Q: What does r²SCAN give for a BaCu4S3(150) slab (Cmcm, No. 63) (top layer a half-occupied layer of Cu, then BaS3)?
A: The mean of the two principal surface stresses (tension positive) is -0.1 N/m.

Task: estimate the r²SCAN+rVV10 result for the (40-1) surface of Zr2TiTe6 (C2/m) (ending in Te over Te, Zr, Te and Ti).
Answer: mean of the two principal surface stresses (tension positive) 0.1 N/m